Relaxed structures from a DFT study of interstitial O at the As core of the perfect 60° dislocation in GaAs (F-43m)

They can include metastable forms and reference structures, such as a clean host or a free molecule. Learned potentials proposed many of the starting structures, and made any amorphous part.

The defect in the dipole's cell (As288Ga288O, charge -2), relaxed in r2SCAN:
577
Lattice="18.9511 -19.7375 -0.8986 22.6495 19.7375 0.508 0 0 16.0337" pbc="T T T"
As 24.829 -0.434 -0.224
As 23.023 -3.714 0.016
Ga 18.343 -2.885 0.002
Ga 25.325 -2.871 0.017
Ga 23.191 -6.18 0.14
As 16.11 -3.767 0.085
As 20.613 -16.872 0.194
As 23.205 -13.597 0.232
Ga 25.573 -12.788 0.239
As 25.621 -10.284 0.221
Ga 20.944 -9.465 0.218
As 20.885 -7.002 0.161
As 27.961 -6.907 0.2
Ga 16.28 -6.202 0.218
As 30.338 -3.429 0.188
Ga 23.012 -16.087 0.266
Ga 16.119 -16.041 0.263
As 16.285 -13.587 0.321
Ga 18.596 -12.752 0.262
As 18.636 -10.294 0.262
Ga 27.964 -9.426 0.265
Ga 30.304 -5.987 0.269
Ga 14.08 -9.482 0.382
As 14.021 -7.062 0.386
Ga 11.645 -3.017 0.409
As 11.114 -0.655 0.391
As 11.795 -10.291 0.508
Ga 32.874 -2.737 0.492
Ga 9.481 -6.371 0.618
As 7.167 -7.053 0.72
As 9.473 -3.994 0.743
As 40.407 -0.442 0.655
As 33.497 -0.317 0.738
Ga 35.907 0.444 0.69
As 36.455 2.865 0.835
Ga 5.157 -2.866 0.868
Ga 8.037 0.301 1.035
Ga 1.176 0.436 1.039
As 8.764 2.642 0.955
Ga 32.14 3.971 1.007
Ga 34.453 7.042 0.957
As 5.637 -0.461 1.075
As 29.905 3.112 1.144
As 32.139 6.359 1.058
As 11.377 6.107 1.198
Ga 27.568 7.076 1.239
Ga 29.821 10.28 1.16
Ga 13.688 6.965 1.31
As 13.687 9.481 1.275
As 27.529 9.494 1.255
Ga 16.021 10.289 1.347
Ga 22.978 10.279 1.349
Ga 25.332 13.584 1.335
Ga 25.451 3.743 1.414
As 18.419 6.149 1.411
As 25.321 6.187 1.352
Ga 20.717 6.98 1.404
As 20.676 9.442 1.375
As 23.029 12.733 1.377
As 16.075 12.775 1.352
Ga 18.431 13.562 1.394
As 25.492 16.029 1.414
As 16.3 2.832 1.475
As 23.221 2.859 1.509
Ga 11.299 3.554 1.527
Ga 18.583 3.68 1.493
As 18.619 16.024 1.454
Ga 20.991 16.862 1.46
As 14.46 -0.566 1.559
Ga 16.679 0.38 1.68
Ga 23.624 0.42 1.737
As 21.373 -0.445 1.758
As 28.276 -0.356 1.774
As 19.527 -3.724 2.028
Ga 21.8 -2.886 1.99
As 26.607 -3.655 2.065
Ga 14.943 -2.939 2.069
Ga 28.951 -2.77 2.122
Ga 30.268 0.906 2.067
Ga 19.528 -16.039 2.216
Ga 22.068 -12.753 2.231
As 22.107 -10.282 2.223
Ga 24.441 -9.468 2.218
As 17.431 -7.02 2.225
As 24.399 -6.986 2.16
Ga 19.709 -6.178 2.157
Ga 26.722 -6.136 2.185
As 17.187 -16.889 2.255
As 19.725 -13.577 2.256
Ga 15.192 -12.734 2.34
As 29.143 -10.266 2.283
Ga 17.498 -9.466 2.271
As 31.489 -6.865 2.306
As 15.21 -10.3 2.37
Ga 12.877 -6.26 2.407
As 12.753 -3.852 2.394
Ga 10.649 -9.521 2.535
Ga 33.863 -6.111 2.453
As 34.016 -3.628 2.504
As 10.622 -7.126 2.594
Ga 36.45 -2.86 2.567
Ga 6.082 -6.203 2.749
As 36.961 -0.432 2.684
Ga 39.343 0.417 2.673
As 6.162 -3.776 2.846
Ga 8.466 -3.078 2.787
Ga 32.569 0.732 2.787
Ga 35.463 3.788 2.86
As 35.548 6.209 2.939
As 2.227 -0.438 3.037
As 33.171 3.086 2.979
As 9.046 -0.71 3.068
Ga 4.571 0.488 3.064
As 5.265 2.814 3.086
Ga 8.374 3.753 3.083
O 10.294 3.967 3.111
As 7.828 6.171 3.14
Ga 31.003 7.117 3.086
As 30.973 9.516 3.142
Ga 28.764 3.907 3.165
As 28.725 6.313 3.225
Ga 10.204 6.946 3.201
As 12.906 2.628 3.342
As 24.12 9.456 3.346
Ga 12.505 10.345 3.256
Ga 26.401 10.308 3.275
As 26.432 12.741 3.323
As 26.603 2.915 3.424
As 14.899 6.117 3.353
As 21.892 6.159 3.413
Ga 17.21 6.964 3.401
Ga 24.167 7.008 3.361
As 17.191 9.447 3.361
Ga 19.514 10.263 3.379
As 19.574 12.729 3.396
Ga 21.901 13.56 3.392
Ga 24.417 16.879 3.434
Ga 13.234 0.201 3.495
As 19.784 2.856 3.535
Ga 15.111 3.618 3.483
Ga 22.05 3.702 3.499
As 22.085 16.014 3.456
As 17.912 -0.453 3.731
Ga 20.166 0.408 3.722
Ga 27.045 0.499 3.726
As 24.827 -0.433 3.785
As 23.022 -3.714 4.023
Ga 18.341 -2.884 4.011
Ga 25.324 -2.87 4.026
Ga 23.024 -16.089 4.126
Ga 23.19 -6.179 4.147
As 16.106 -3.759 4.1
As 20.621 -16.874 4.217
As 23.209 -13.6 4.226
Ga 25.578 -12.797 4.24
As 25.622 -10.291 4.232
Ga 20.944 -9.464 4.224
As 20.884 -7.001 4.169
As 27.962 -6.913 4.216
Ga 16.277 -6.195 4.229
As 30.337 -3.43 4.198
Ga 16.118 -16.041 4.273
As 16.285 -13.586 4.33
Ga 18.596 -12.751 4.265
As 18.636 -10.294 4.27
Ga 27.966 -9.436 4.271
Ga 30.303 -5.989 4.28
Ga 14.08 -9.481 4.388
As 14.02 -7.061 4.392
Ga 11.646 -2.998 4.418
As 11.144 -0.625 4.381
As 11.795 -10.291 4.515
Ga 32.873 -2.737 4.503
Ga 9.482 -6.362 4.623
As 7.169 -7.05 4.729
As 9.475 -3.984 4.746
As 40.408 -0.443 4.671
As 33.496 -0.317 4.748
Ga 35.907 0.444 4.7
As 36.455 2.865 4.844
Ga 11.147 3.559 4.807
Ga 5.162 -2.862 4.875
As 5.657 -0.455 5.05
Ga 1.178 0.436 5.05
Ga 32.139 3.971 5.015
Ga 34.453 7.042 4.965
Ga 8.073 0.287 5.056
As 32.138 6.359 5.066
As 8.733 2.662 5.241
As 29.904 3.112 5.151
As 11.346 6.068 5.247
Ga 27.568 7.078 5.247
Ga 29.822 10.284 5.169
Ga 13.678 6.923 5.341
As 13.675 9.453 5.279
As 27.53 9.496 5.263
Ga 25.335 13.585 5.345
Ga 25.451 3.744 5.423
As 18.421 6.151 5.419
As 25.322 6.189 5.361
Ga 20.718 6.983 5.413
As 20.678 9.444 5.384
Ga 16.01 10.275 5.356
Ga 22.979 10.281 5.358
As 23.031 12.735 5.386
As 16.07 12.765 5.361
Ga 18.427 13.557 5.404
As 25.497 16.031 5.421
As 16.32 2.836 5.539
As 23.221 2.86 5.52
Ga 18.596 3.684 5.533
As 18.617 16.021 5.465
Ga 20.99 16.86 5.472
As 14.474 -0.556 5.62
Ga 16.697 0.385 5.693
Ga 23.623 0.421 5.746
As 21.372 -0.445 5.768
As 28.274 -0.356 5.782
As 19.526 -3.722 6.037
Ga 21.8 -2.886 5.998
As 26.606 -3.654 6.074
Ga 14.946 -2.933 6.097
Ga 28.949 -2.77 6.131
Ga 30.267 0.906 6.075
Ga 19.524 -16.033 6.221
Ga 22.065 -12.758 6.225
As 22.107 -10.285 6.228
Ga 24.439 -9.466 6.222
As 17.43 -7.019 6.233
As 24.397 -6.984 6.167
Ga 19.708 -6.176 6.165
Ga 26.72 -6.136 6.194
As 17.185 -16.89 6.266
As 19.722 -13.574 6.262
Ga 15.191 -12.732 6.347
As 29.123 -10.317 6.299
Ga 17.496 -9.464 6.278
As 31.479 -6.888 6.314
As 15.209 -10.298 6.377
Ga 12.878 -6.261 6.412
As 12.757 -3.852 6.397
Ga 10.649 -9.519 6.542
Ga 33.854 -6.124 6.46
As 34.01 -3.637 6.513
As 10.621 -7.124 6.599
Ga 36.445 -2.865 6.576
As 36.957 -0.435 6.694
Ga 39.339 0.416 6.684
Ga 6.082 -6.205 6.758
Ga 8.468 -3.099 6.8
Ga 32.567 0.732 6.795
As 6.162 -3.779 6.853
Ga 35.46 3.788 6.867
As 35.548 6.209 6.947
As 2.26 -0.422 7.046
As 33.169 3.086 6.987
As 9.053 -0.738 7.084
Ga 4.648 0.429 7.074
As 5.153 2.861 7.099
Ga 31.004 7.118 7.094
As 30.973 9.517 7.15
As 12.674 2.727 7.23
Ga 7.597 3.593 7.18
Ga 28.764 3.907 7.173
As 7.775 6.093 7.161
As 28.725 6.313 7.233
Ga 10.163 6.882 7.235
Ga 12.494 10.311 7.261
Ga 26.401 10.307 7.285
As 26.432 12.74 7.332
As 26.603 2.915 7.433
As 14.899 6.1 7.368
As 21.894 6.159 7.423
Ga 17.21 6.956 7.409
Ga 24.168 7.008 7.37
As 17.187 9.439 7.369
As 24.121 9.456 7.354
Ga 19.511 10.261 7.388
As 19.575 12.727 7.405
Ga 21.903 13.562 7.4
Ga 24.432 16.887 7.442
Ga 13.164 0.318 7.473
Ga 14.965 3.592 7.477
Ga 22.059 3.703 7.515
As 22.095 16.018 7.465
As 19.798 2.854 7.558
As 17.915 -0.451 7.749
Ga 20.171 0.405 7.737
Ga 27.044 0.499 7.734
As 24.827 -0.432 7.793
As 23.021 -3.713 8.032
Ga 18.345 -2.882 8.022
Ga 25.323 -2.869 8.034
As 16.11 -3.761 8.115
As 20.623 -16.867 8.222
Ga 23.006 -16.04 8.213
As 23.198 -13.57 8.243
As 25.616 -10.284 8.241
Ga 20.942 -9.463 8.229
As 20.883 -7 8.176
As 27.961 -6.92 8.222
Ga 16.279 -6.197 8.24
Ga 23.189 -6.178 8.155
As 30.336 -3.436 8.205
Ga 16.112 -16.038 8.279
As 16.283 -13.585 8.337
Ga 25.571 -12.782 8.254
Ga 18.593 -12.747 8.273
As 18.634 -10.29 8.278
Ga 27.962 -9.444 8.283
Ga 30.302 -5.996 8.287
Ga 14.08 -9.48 8.396
As 14.02 -7.059 8.4
Ga 11.654 -3.014 8.423
As 11.15 -0.646 8.382
As 11.795 -10.291 8.522
Ga 32.87 -2.741 8.51
Ga 9.485 -6.372 8.634
As 7.17 -7.052 8.737
As 40.416 -0.442 8.676
Ga 35.902 0.443 8.708
As 9.482 -3.995 8.758
As 33.493 -0.319 8.756
Ga 5.176 -2.858 8.884
As 36.451 2.865 8.852
Ga 32.139 3.972 9.023
Ga 34.453 7.043 8.972
As 5.713 -0.447 9.078
Ga 8.152 0.328 9.068
Ga 1.191 0.434 9.056
As 8.836 2.734 9.148
As 32.139 6.359 9.074
As 29.904 3.112 9.159
Ga 11.437 3.41 9.244
Ga 29.823 10.281 9.177
As 11.331 5.982 9.259
Ga 13.66 6.908 9.335
Ga 27.57 7.077 9.255
As 13.664 9.438 9.289
As 27.531 9.495 9.272
Ga 25.455 3.744 9.434
As 18.418 6.147 9.428
As 25.323 6.188 9.369
Ga 20.718 6.979 9.422
As 20.676 9.442 9.392
Ga 16.004 10.264 9.362
Ga 22.979 10.28 9.366
As 23.033 12.736 9.394
As 16.065 12.756 9.369
Ga 18.424 13.553 9.411
Ga 25.337 13.588 9.353
As 25.506 16.037 9.43
As 16.277 2.829 9.512
As 23.226 2.859 9.533
Ga 18.568 3.679 9.53
As 18.617 16.017 9.473
Ga 20.993 16.859 9.479
As 14.454 -0.545 9.588
Ga 16.682 0.383 9.706
As 21.374 -0.446 9.781
As 28.276 -0.358 9.789
Ga 23.626 0.42 9.757
As 19.528 -3.723 10.048
Ga 21.801 -2.887 10.008
As 26.606 -3.654 10.08
Ga 14.94 -2.923 10.099
Ga 28.95 -2.771 10.137
Ga 30.267 0.906 10.083
Ga 19.516 -16.029 10.228
Ga 22.053 -12.743 10.248
As 22.102 -10.275 10.239
Ga 24.435 -9.463 10.235
As 17.43 -7.018 10.245
As 24.396 -6.983 10.175
Ga 19.709 -6.178 10.175
Ga 26.719 -6.134 10.198
As 17.181 -16.888 10.269
As 19.716 -13.571 10.271
As 29.123 -10.327 10.304
Ga 17.496 -9.463 10.289
As 31.478 -6.891 10.322
Ga 15.192 -12.731 10.356
As 15.21 -10.297 10.385
Ga 12.88 -6.264 10.423
As 12.757 -3.854 10.41
Ga 33.853 -6.127 10.468
As 34.01 -3.64 10.52
Ga 10.651 -9.525 10.551
As 10.625 -7.131 10.609
Ga 36.445 -2.866 10.583
As 36.958 -0.436 10.699
Ga 39.341 0.416 10.687
Ga 6.083 -6.208 10.766
Ga 8.47 -3.098 10.801
Ga 32.566 0.733 10.804
As 6.164 -3.78 10.864
Ga 35.459 3.79 10.875
As 33.168 3.087 10.996
As 35.547 6.211 10.956
As 9.053 -0.734 11.102
As 2.265 -0.421 11.053
Ga 4.652 0.43 11.079
As 5.194 2.857 11.111
Ga 7.665 3.595 11.136
Ga 31.004 7.117 11.102
Ga 28.768 3.906 11.182
As 7.769 6.097 11.168
As 28.726 6.312 11.242
Ga 10.155 6.867 11.237
As 30.974 9.516 11.159
Ga 12.491 10.308 11.272
Ga 26.401 10.307 11.292
As 26.433 12.74 11.34
As 12.674 2.703 11.364
As 26.608 2.914 11.441
As 14.886 6.112 11.373
As 21.894 6.158 11.429
Ga 17.209 6.957 11.416
Ga 24.169 7.007 11.377
As 17.184 9.438 11.377
As 24.121 9.455 11.362
Ga 19.511 10.259 11.396
As 19.574 12.726 11.412
Ga 21.903 13.562 11.408
Ga 13.164 0.241 11.476
Ga 14.995 3.619 11.468
Ga 22.047 3.701 11.52
As 22.096 16.018 11.472
Ga 24.434 16.886 11.45
As 19.779 2.853 11.557
Ga 20.164 0.406 11.744
Ga 27.048 0.498 11.743
As 17.907 -0.451 11.757
As 24.831 -0.434 11.802
As 23.023 -3.714 12.04
Ga 18.342 -2.883 12.031
Ga 25.325 -2.87 12.041
As 16.105 -3.752 12.122
As 20.616 -16.867 12.218
Ga 22.996 -16.038 12.211
As 25.616 -10.282 12.248
Ga 20.943 -9.464 12.246
As 20.884 -7.001 12.187
As 27.96 -6.913 12.224
Ga 16.276 -6.192 12.25
Ga 23.19 -6.178 12.165
As 30.336 -3.433 12.212
Ga 16.112 -16.038 12.287
As 16.283 -13.585 12.346
As 23.197 -13.569 12.25
Ga 25.572 -12.782 12.274
Ga 18.593 -12.749 12.285
As 18.635 -10.293 12.287
Ga 27.959 -9.434 12.283
Ga 30.302 -5.992 12.293
Ga 14.081 -9.482 12.406
As 14.021 -7.061 12.41
Ga 11.65 -3.023 12.437
As 11.14 -0.652 12.409
As 11.796 -10.291 12.533
Ga 32.871 -2.74 12.517
Ga 9.485 -6.377 12.639
As 7.169 -7.054 12.745
As 40.413 -0.442 12.681
Ga 35.904 0.444 12.714
As 9.477 -4 12.76
As 33.494 -0.318 12.762
Ga 5.175 -2.859 12.894
As 36.451 2.865 12.859
Ga 32.14 3.972 13.033
Ga 34.454 7.042 12.983
As 5.705 -0.448 13.087
Ga 8.141 0.324 13.089
Ga 1.186 0.434 13.061
As 8.808 2.737 13.148
As 32.139 6.359 13.083
As 29.906 3.112 13.169
Ga 29.822 10.279 13.185
As 11.324 5.994 13.267
Ga 27.569 7.076 13.264
As 13.663 9.439 13.299
As 27.53 9.494 13.28
Ga 11.376 3.429 13.356
Ga 25.455 3.743 13.438
As 18.42 6.149 13.432
As 25.323 6.187 13.378
Ga 13.659 6.909 13.355
Ga 20.72 6.979 13.427
As 20.677 9.441 13.399
Ga 16.005 10.265 13.374
Ga 22.979 10.28 13.373
As 23.032 12.735 13.401
As 16.065 12.757 13.377
Ga 18.424 13.553 13.419
Ga 25.337 13.588 13.361
As 25.504 16.036 13.439
As 16.255 2.834 13.524
As 23.226 2.858 13.533
Ga 18.556 3.68 13.533
As 18.617 16.018 13.479
Ga 20.992 16.859 13.485
As 14.439 -0.531 13.616
Ga 16.674 0.385 13.712
As 21.375 -0.447 13.784
As 28.277 -0.357 13.799
Ga 23.626 0.418 13.763
Ga 21.803 -2.888 14.015
As 19.529 -3.725 14.054
As 26.607 -3.653 14.088
Ga 14.933 -2.919 14.109
Ga 28.951 -2.77 14.146
Ga 30.269 0.906 14.092
Ga 19.521 -16.032 14.238
Ga 24.438 -9.462 14.246
As 17.432 -7.023 14.249
As 24.397 -6.982 14.183
Ga 19.71 -6.179 14.184
Ga 26.72 -6.133 14.207
As 17.183 -16.889 14.274
As 19.72 -13.574 14.281
Ga 22.062 -12.758 14.27
As 22.107 -10.284 14.25
As 29.119 -10.294 14.303
Ga 17.498 -9.468 14.297
As 31.48 -6.881 14.329
Ga 15.192 -12.732 14.366
As 15.21 -10.299 14.396
Ga 12.88 -6.266 14.433
As 12.755 -3.857 14.421
Ga 33.856 -6.12 14.476
As 34.011 -3.635 14.527
Ga 10.649 -9.521 14.56
As 10.622 -7.126 14.619
Ga 36.446 -2.864 14.59
As 36.957 -0.434 14.706
Ga 39.339 0.416 14.694
Ga 6.079 -6.21 14.773
Ga 8.465 -3.113 14.806
Ga 32.569 0.732 14.812
As 6.157 -3.786 14.874
Ga 35.462 3.788 14.885
As 33.171 3.087 15.005
As 35.548 6.209 14.965
As 9.027 -0.757 15.116
As 2.251 -0.422 15.06
Ga 4.633 0.431 15.084
As 5.129 2.862 15.116
Ga 7.566 3.586 15.112
Ga 31.004 7.117 15.111
Ga 28.765 3.907 15.191
As 7.777 6.092 15.174
Ga 10.163 6.916 15.238
As 30.973 9.516 15.168
As 28.725 6.313 15.251
Ga 12.495 10.322 15.281
Ga 26.399 10.305 15.3
As 26.429 12.737 15.348
As 26.605 2.914 15.449
As 14.903 6.119 15.379
As 21.892 6.158 15.438
Ga 17.22 6.96 15.422
Ga 24.167 7.006 15.385
As 17.19 9.443 15.386
As 24.119 9.454 15.37
Ga 19.514 10.262 15.403
As 19.576 12.728 15.42
Ga 21.903 13.562 15.415
Ga 13.125 0.281 15.494
As 12.62 2.744 15.466
Ga 14.96 3.619 15.486
Ga 22.054 3.702 15.519
As 22.093 16.019 15.479
Ga 24.429 16.887 15.458
As 19.79 2.852 15.55
Ga 20.166 0.404 15.746
As 17.91 -0.453 15.758
Ga 27.047 0.498 15.751
